Computed values

r²SCAN gives a (0001)-oriented Y10IrAl3 surface (P63/mmc) (top layer half a layer of Y, then 3 Y) a surface energy of 1.21 J m⁻².
r²SCAN predicts that a (100)-oriented post-perovskite CaRhO3 surface (top layer CaRhO3, then CaRhO3) has a surface energy of 1.99 J m⁻².
r²SCAN predicts that a (110)-oriented La4As2O3S6 surface (Iba2) (top layer S, then As and S) has a surface energy of 0.49 J m⁻².
r²SCAN predicts that a (100)-oriented CaSi2B2O8 surface (Pnma) (top layer O, then 2 B, 2 O and 2 O) has a surface energy of 0.75 J m⁻².